First-principles data

At the r2SCAN meta-GGA level, Pt2InBi [P-6m2, no. 187] shows an occupation n_6s per Bi atom of 1.8, a DOS-weighted average of E − EF over occupied Bi 6s states of -11.04 eV, an occupation n_6p per Bi atom of 3.0 and a DOS-weighted average of E − EF over occupied Bi 6p states of -3.81 eV.
According to r2SCAN meta-GGA, La2Rh3IrGe4 [P-4m2, no. 115] has an occupation n_5d per Ir atom of 8.0, a DOS-weighted average of E − EF over occupied Ir 5d states of -3.06 eV, an occupation n_4s per Ge atom of 1.4, a DOS-weighted average of E − EF over occupied Ge 4s states of -9.17 eV, an occupation n_4p per Ge atom of 2.7 and a DOS-weighted average of E − EF over occupied Ge 4p states of -3.54 eV.
At the r2SCAN meta-GGA level, KBiW2O8 (potassium bismuth tungstate) [C2/c, no. 15] shows an occupation n_5d per W atom of 3.1, an occupied W 5d band center relative to the valence band maximum of -4.55 eV, an occupation n_2p per O atom of 4.9 and an occupied O 2p band center relative to the valence band maximum of -2.89 eV.
According to r²SCAN+rVV10, ScTaS4 [C2/m, no. 12] has an occupation n_3d per Sc atom of 1.7, an occupation n_5d per Ta atom of 3.5, an occupation n_3p per S atom of 4.6 and an occupied S 3p band center relative to the valence band maximum of -2.66 eV.
At the r2SCAN meta-GGA level, YMg4Au [P-62m] shows an occupation n_4d per Y atom of 2.7, a DOS-weighted average of E − EF over occupied Y 4d states of -1.41 eV, an occupation n_5d per Au atom of 9.7 and a DOS-weighted average of E − EF over occupied Au 5d states of -5.21 eV.
According to r2SCAN meta-GGA, Na2Sr2Zn [I4/mmm, no. 139] has an occupation n_3d per Zn atom of 10 and a DOS-weighted average of E − EF over occupied Zn 3d states of -7.13 eV.
At the r²SCAN+rVV10 level, C7H5Cl2O2Re [P21/m] shows an occupation n_5d per Re atom of 5.4, an occupied Re 5d band center relative to the valence band maximum of -3.17 eV, an occupation n_1s per H atom of 0.6, an occupied H 1s band center relative to the valence band maximum of -6.81 eV, an occupation n_2p per C atom of 2.6 and an occupied C 2p band center relative to the valence band maximum of -5.67 eV.
At the r2SCAN meta-GGA level, BaLaAl2Ge2 [P-3m1, no. 164] shows an occupation n_3p per Al atom of 2.2, a DOS-weighted average of E − EF over occupied Al 3p states of -3.28 eV, an occupation n_4s per Ge atom of 1.3, a DOS-weighted average of E − EF over occupied Ge 4s states of -9.27 eV, an occupation n_4p per Ge atom of 3.3 and a DOS-weighted average of E − EF over occupied Ge 4p states of -2.97 eV.
According to r2SCAN meta-GGA, Mg4Cu2In3 [C2/m, no. 12] has an occupation n_3d per Cu atom of 9.8, a DOS-weighted average of E − EF over occupied Cu 3d states of -3.53 eV, an occupation n_5s per In atom of 1.5, a DOS-weighted average of E − EF over occupied In 5s states of -5.76 eV, an occupation n_5p per In atom of 3.0 and a DOS-weighted average of E − EF over occupied In 5p states of -2.94 eV.
According to r2SCAN meta-GGA, Ti4ZnAlO2 [P-6m2, no. 187] has an occupation n_2p per O atom of 5.0 and a DOS-weighted average of E − EF over occupied O 2p states of -7.51 eV.
At the r2SCAN meta-GGA level, YZnGa5 [P4/mmm, no. 123] shows an occupation n_4d per Y atom of 2.4, a DOS-weighted average of E − EF over occupied Y 4d states of -3.12 eV, an occupation n_3d per Zn atom of 9.9, a DOS-weighted average of E − EF over occupied Zn 3d states of -8.23 eV, an occupation n_4s per Ga atom of 1.2 and a DOS-weighted average of E − EF over occupied Ga 4s states of -6.21 eV.
At the r2SCAN meta-GGA level, Y3Pd2Ga7 [Cmmm] shows an occupation n_4p per Ga atom of 2.1 and a DOS-weighted average of E − EF over occupied Ga 4p states of -2.93 eV.
At the r2SCAN meta-GGA level, Mn4AuGaC2 [P-6m2, no. 187] shows an occupation n_3d per Mn atom of 5.6, a DOS-weighted average of E − EF over occupied Mn 3d states of -3.10 eV, an occupation n_5d per Au atom of 9.7, a DOS-weighted average of E − EF over occupied Au 5d states of -4.86 eV, an occupation n_4s per Ga atom of 1.2 and a DOS-weighted average of E − EF over occupied Ga 4s states of -6.92 eV.
At the r2SCAN meta-GGA level, Nd5As2O10Cl [C2/m, no. 12] shows an occupation n_5d per Nd atom of 1.2, an occupied Nd 5d band center relative to the valence band maximum of -2.72 eV, an occupation n_4s per As atom of 1.3, an occupied As 4s band center relative to the valence band maximum of -6.80 eV, an occupation n_4p per As atom of 1.8 and an occupied As 4p band center relative to the valence band maximum of -3.83 eV.
According to r2SCAN meta-GGA, Be2InO2(PO4) [C2/c, no. 15] has an occupation n_5s per In atom of 0.5, an occupied In 5s band center relative to the valence band maximum of -4.89 eV, an occupation n_5p per In atom of 0.7, an occupied In 5p band center relative to the valence band maximum of -3.32 eV, an occupation n_3p per P atom of 1.1 and an occupied P 3p band center relative to the valence band maximum of -5.44 eV.
At the r²SCAN+U level, Ca3Mn2O6 [I4/mmm, no. 139] shows an occupation n_3d per Mn atom of 5.0, an occupied Mn 3d band center relative to the valence band maximum of -3.93 eV, an occupation n_2p per O atom of 5.2 and an occupied O 2p band center relative to the valence band maximum of -3.09 eV.
At the r2SCAN meta-GGA level, Ca3Co3N5 [P-1, no. 2] shows an occupation n_3d per Co atom of 7.3, a DOS-weighted average of E − EF over occupied Co 3d states of -3.57 eV, an occupation n_2p per N atom of 4.5 and a DOS-weighted average of E − EF over occupied N 2p states of -4.07 eV.
At the r2SCAN meta-GGA level, Mg12InSn3 [P4/mmm, no. 123] shows an occupation n_5s per In atom of 1.7, a DOS-weighted average of E − EF over occupied In 5s states of -5.59 eV, an occupation n_5p per In atom of 3.6, a DOS-weighted average of E − EF over occupied In 5p states of -2.44 eV, an occupation n_5s per Sn atom of 1.8 and a DOS-weighted average of E − EF over occupied Sn 5s states of -7.49 eV.
At the r2SCAN meta-GGA level, Sc2Ag8Zn [C2/m] shows an occupation n_3d per Sc atom of 1.9, a DOS-weighted average of E − EF over occupied Sc 3d states of -2.02 eV, an occupation n_4d per Ag atom of 9.8, a DOS-weighted average of E − EF over occupied Ag 4d states of -5.08 eV, an occupation n_3d per Zn atom of 10 and a DOS-weighted average of E − EF over occupied Zn 3d states of -7.54 eV.
At the r²SCAN+U level, K2Fe(SO4)F3 [Pbcn, no. 60] shows an occupation n_3p per K atom of 6.0, an occupied K 3p band center relative to the valence band maximum of -10.69 eV, an occupation n_3d per Fe atom of 5.5, an occupied Fe 3d band center relative to the valence band maximum of -5.70 eV, an occupation n_3p per S atom of 1.2 and an occupied S 3p band center relative to the valence band maximum of -5.84 eV.
At the r2SCAN meta-GGA level, Ir2AlB2 [I4/mmm, no. 139] shows an occupation n_5d per Ir atom of 7.9, a DOS-weighted average of E − EF over occupied Ir 5d states of -4.53 eV, an occupation n_3p per Al atom of 2.2, a DOS-weighted average of E − EF over occupied Al 3p states of -5.16 eV, an occupation n_2p per B atom of 2.3 and a DOS-weighted average of E − EF over occupied B 2p states of -6.04 eV.
At the r2SCAN meta-GGA level, Mg14GaSb [P-6m2, no. 187] shows an occupation n_5p per Sb atom of 4.7 and a DOS-weighted average of E − EF over occupied Sb 5p states of -3.47 eV.
At the r2SCAN meta-GGA level, PtSnTe [Pca2_1, no. 29] shows an occupation n_5d per Pt atom of 9.0, an occupied Pt 5d band center relative to the valence band maximum of -3.63 eV, an occupation n_5s per Sn atom of 1.5, an occupied Sn 5s band center relative to the valence band maximum of -7.20 eV, an occupation n_5p per Sn atom of 2.4 and an occupied Sn 5p band center relative to the valence band maximum of -3.28 eV.
According to r2SCAN meta-GGA, CaPdPb [P-62m] has an occupation n_4d per Pd atom of 9.5, a DOS-weighted average of E − EF over occupied Pd 4d states of -2.88 eV, an occupation n_6s per Pb atom of 1.7, a DOS-weighted average of E − EF over occupied Pb 6s states of -8.76 eV, an occupation n_6p per Pb atom of 3.1 and a DOS-weighted average of E − EF over occupied Pb 6p states of -2.32 eV.